Calculated properties

We ran r2SCAN+rVV10 on a surface Si atom (bonded to 2 Si and Ge, and to Sn of the adsorbate; 0.1 Å below the adsorbate-free surface's top heavy atom) beside the adsorbed product of the step Si-H* + Sn(NMe2)4 → Si-Sn(NMe2)3* + HNMe2 on (2×1)-reconstructed Si₀.₅Ge₀.₅(100) with each dimer atom capped by a single H (adsorbed at a surface density of 0.82 × 10¹⁴ per cm²) (remark: one random arrangement of the alloy; the product may have lower forms) and found that its bond length Si-Si is 2.36 Å, its bond length Si-Ge is 2.47 Å and its bond length Si-Sn (to the adsorbate) is 2.59 Å.